Within ωB97M-V//PBE0-D3(BJ), gaseous V(OtBu)4 is found to have a ground-state spin multiplicity of 2. Within ωB97M-V//ωB97X-D3(BJ), gaseous Zr(NEtMe)3⁺ (rearranged, cation of: tris(ethylmethylamido)zirconium) is found to have a spin multiplicity of the ground state of 1. gaseous Sn(vinyl)3⁺ (cation of: trivinyltin) was studied in ωB97M-V//ωB97X-D3(BJ), where its spin multiplicity of the ground state equals 1. gaseous Ru(CO)3(tBu-dad) (tBu-dad: 1,4-di-tert-butyl-1,4-diazabutadiene) was studied in ωB97M-V//PBE0-D3(BJ), where its ground-state spin multiplicity equals 1. gaseous Cl2 (name: chlorine) was studied in ωB97M-V//ωB97X-D3(BJ), where its spin multiplicity of the ground state equals 1. Within ωB97M-V//PBE0-D3(BJ), gaseous [V(SMe)4]2 (remark: a ground state's spin is unsure) is found to have a ground-state spin multiplicity of 3. gaseous TiFCl⁻ (anion of: chlorofluorotitanium) was studied in ωB97M-V//ωB97X-D3(BJ) (remark: a ground state's spin is unsure), where its spin multiplicity of the ground state equals 2. gaseous PHCl⁻ (anion of: chlorohydridophosphorus) was studied in ωB97M-V//ωB97X-D3(BJ), where its spin multiplicity of the ground state equals 1. gaseous NbBr3 (name: niobium tribromide) was studied in ωB97M-V//ωB97X-D3(BJ), where its spin multiplicity of the ground state equals 3. Within ωB97M-V//ωB97X-D3(BJ), gaseous In(NCO) (name: (isocyanato)indium) is found to have a spin multiplicity of the ground state of 1. Within ωB97M-V//ωB97X-D3(BJ), gaseous PtF4⁺ (cation of: platinum tetrafluoride) is found to have a spin multiplicity of the ground state of 4. Within ωB97M-V//ωB97X-D3(BJ), gaseous W(CO)3(PH3)⁻ (anion of: tricarbonyl(phosphine)tungsten) is found to have a spin multiplicity of the ground state of 2. gaseous WCp(NO)⁻ (anion of: (cyclopentadienyl)(nitrosyl)tungsten) was studied in ωB97M-V//ωB97X-D3(BJ), where its spin multiplicity of the ground state equals 4. gaseous Ir(SiH3)(CO)⁺ (rearranged, cation of: carbonyl(silyl)iridium) was studied in ωB97M-V//ωB97X-D3(BJ), where its spin multiplicity of the ground state equals 2. Within ωB97M-V//ωB97X-D3(BJ), gaseous Te(SiH3)⁺ (cation of: (silyl)tellurium) is found to have a spin multiplicity of the ground state of 3. gaseous MoCp(allyl) (name: (allyl)(cyclopentadienyl)molybdenum) was studied in ωB97M-V//ωB97X-D3(BJ) (remark: a ground state's spin is unsure), where its spin multiplicity of the ground state equals 3. Within ωB97M-V//ωB97X-D3(BJ), gaseous FeMe⁻ (anion of: methyliron) is found to have a spin multiplicity of the ground state of 5. gaseous Ir(hfac)(cod) (cod: 1,5-cyclooctadiene, hfac: hexafluoroacetylacetonato) was studied in ωB97M-V//PBE0-D3(BJ), where its ground-state spin multiplicity equals 1. Within ωB97M-V//ωB97X-D3(BJ), gaseous MoCl3(NEtMe)⁻ (anion of: trichloro(ethylmethylamido)molybdenum) is found to have a spin multiplicity of the ground state of 4. Within ωB97M-V//ωB97X-D3(BJ), gaseous MoCp(CO)3 is found to have a ground-state spin multiplicity of 2. Within ωB97M-V//ωB97X-D3(BJ), gaseous InH2(AsH3)⁻ (anion of: (arsine)dihydridoindium) is found to have a spin multiplicity of the ground state of 1. Within ωB97M-V//PBE0-D3(BJ), gaseous VCl3(hmds) (hmds: bis(trimethylsilyl)amido) is found to have a ground-state spin multiplicity of 2. gaseous GeMe(vinyl) (name: methyl(vinyl)germanium) was studied in ωB97M-V//ωB97X-D3(BJ), where its spin multiplicity of the ground state equals 1. gaseous B(OH) was studied in ωB97M-V//PBE0-D3(BJ), where its ground-state spin multiplicity equals 1. Within ωB97M-V//ωB97X-D3(BJ), gaseous SiPh⁻ (anion of: phenylsilicon) is found to have a spin multiplicity of the ground state of 3. gaseous Rh(acac)2⁻ (anion of: bis(acetylacetonato)rhodium) was studied in ωB97M-V//ωB97X-D3(BJ), where its spin multiplicity of the ground state equals 1. gaseous Co(OSi(NH2)3)(CO)2 was studied in ωB97M-V//ωB97X-D3(BJ) (remark: a ground state's spin is unsure), where its ground-state spin multiplicity equals 3. gaseous Rh(OMe)2 (name: dimethoxorhodium) was studied in ωB97M-V//ωB97X-D3(BJ), where its spin multiplicity of the ground state equals 2. gaseous FeBr(CO)4 (name: bromotetracarbonyliron) was studied in ωB97M-V//ωB97X-D3(BJ), where its spin multiplicity of the ground state equals 2. gaseous Ni(NH2NH)Cl was studied in ωB97M-V//ωB97X-D3(BJ) (remark: a ground state's spin is unsure), where its ground-state spin multiplicity equals 3. Within ωB97M-V//ωB97X-D3(BJ), gaseous FeCp(NH2)⁻ (anion of: amido(cyclopentadienyl)iron) is found to have a spin multiplicity of the ground state of 4. gaseous Ru(NH2)3 (name: triamidoruthenium) was studied in ωB97M-V//ωB97X-D3(BJ), where its spin multiplicity of the ground state equals 2.